Computed values

Sn$_{24.9}$Ga$_{10.2}$O$_{65}$ glass by r²SCAN with HSE06's shift (remark: a learned potential made the glass) => index of refraction at 633 nm 2.031
amorphous C84H16 at 2.822 g/cm³ by r²SCAN+rVV10 (remark: a learned potential made the glass; the glass is under strong stress) => vibrational specific heat (harmonic, T = 500 K) 1.30 J/(g K), vibrational specific heat (harmonic, T = 600 K) 1.51 J/(g K)
amorphous Si2N2O, Bi on Si's site, mean over sites by DFT-HSE06 (remark: this method missed its lab check in oxides; a learned potential made the glass) => vertical transition level (+1 → 0) relative to the valence band maximum 3.22 eV, vertical trap depth below the conduction band edge for q = +1 → 0 1.43 eV, vertical transition level (0 → -1) relative to the valence band maximum 2.42 eV, vertical trap depth below the conduction band edge for q = 0 → -1 2.25 eV, vertical transition level (-2 → -1) relative to the valence band maximum 2.62 eV, vertical trap depth below the conduction band edge for q = -2 → -1 2.07 eV
Si$_{21.4}$La$_{14.3}$O$_{64.3}$ glass by r²SCAN+rVV10 (remark: a learned potential made the glass; this method failed its lab check; its conductivities tend to be low) => κ$_{AF}$(100 K) 0.353 W/mK, κ$_{AF}$(150 K) 0.461 W/mK, κ$_{AF}$(200 K) 0.535 W/mK, κ$_{AF}$(250 K) 0.589 W/mK, κ$_{AF}$(400 K) 0.682 W/mK, κ$_{AF}$(500 K) 0.716 W/mK
amorphous Ta55Hf45 oxide by r²SCAN with HSE06's shift (remark: a learned potential made the glass) => calculated band gap energy by the Tauc method 4.853 eV, index of refraction at 633 nm 2.087
Nb$_{16.9}$Ta$_{11.7}$O$_{71.4}$ glass by r²SCAN+rVV10 (remark: a learned potential made the glass) => volumetric mass density 5.661 g/cm^3, modulus of elasticity in tension 79.130 GPa, mean cation coordination number 5.560, mean bond length 1.951 Å, ΔE$_{f}$ -2.918 eV/atom
non-crystalline TiNi (atomic ratio Ti:Ni = 54:46) by DFT-r2SCAN (remark: a learned potential made the glass; some cells are partly ordered) => vibrational specific heat (harmonic, T = 500 K) 0.459 J/(g K), vibrational specific heat (harmonic, T = 600 K) 0.463 J/(g K)
BN glass (atomic ratio B:N = 74:26, 3.061 g/cc) by r²SCAN+rVV10 (remark: a learned potential made the glass; the glass is under strong stress) => mean Born effective charge of boron 0.84 e, mean Born effective charge of nitrogen -2.39 e
amorphous TeO2, O vacancy, mean over sites by DFT-HSE06 (remark: this method failed its lab check; a learned potential made the glass) => (1+/2+) thermodynamic transition level above the valence band edge 2.47 eV, (1+/2+) thermodynamic transition level below the conduction band edge 1.45 eV, (0/1+) thermodynamic transition level above the valence band edge 1.58 eV, (0/1+) thermodynamic transition level below the conduction band edge 2.35 eV, (1−/0) thermodynamic transition level above the valence band edge 3.00 eV, (1−/0) thermodynamic transition level below the conduction band edge 0.92 eV
amorphous ZrSiO4, Sb on Si's site, mean over sites by DFT-r2SCAN (remark: the same calculation in HSE06 failed its lab check; a learned potential made the glass) => (0/1+) thermodynamic transition level above the valence band edge 2.27 eV, (1−/0) thermodynamic transition level above the valence band edge 1.41 eV, (1−/1+) thermodynamic transition level above the valence band edge 1.84 eV
Hf$_{22.2}$Sr$_{16.7}$O$_{61.1}$ glass by r²SCAN+rVV10 (remark: a learned potential made the glass; this method failed its lab check; its conductivities tend to be low) => κ$_{AF}$(600 K) 0.755 W/mK
HfO$_{2}$ glass, thallium dopant on a hafnium site by DFT-HSE06 (remark: this method missed its lab check; a learned potential made the glass; only 3 of 6 sites gave a value) => standard deviation of the vertical 0 → -1 trap level above the valence band edge, taken over sites 0.24 eV
C:H glass (78 at.% C and 22 at.% H, 1.854 g/cc) by r²SCAN+rVV10 (remark: a learned potential made the glass) => minimum thermal conductivity at 300 K (Cahill-Pohl model) 1.7 W/mK, Cahill-Pohl lower limit to the thermal conductivity at high T 2.7 W/mK, longitudinal acoustic velocity 9.45 km/s, transverse elastic wave velocity 5.51 km/s
Ga$_{2}$O$_{3}$ glass, oxygen vacancy defect by DFT-HSE06 (remark: this method failed its lab check; a learned potential made the glass; often metastable) => site-to-site standard deviation of the ε(0/-1) transition level relative to the valence band maximum 0.19 eV, site-to-site standard deviation of the ε(-1/-2) transition level relative to the valence band maximum 0.43 eV, site-to-site standard deviation of the ε(0/-2) transition level relative to the valence band maximum 0.15 eV
non-crystalline NiCoFeB (atomic ratio Ni:Co:Fe:B = 48:29:11:12) by DFT-r2SCAN (remark: a learned potential made the glass; this method failed its lab check) => lattice component of the thermal conductivity at 300 K 0.99 W/mK
GeAsSe glass (atomic ratio Ge:As:Se = 35:30:35) by r²SCAN with HSE06's shift (remark: a learned potential made the glass; this method failed a lab check: Tauc gap, between like materials) => calculated band gap energy by the Tauc method 0.934 eV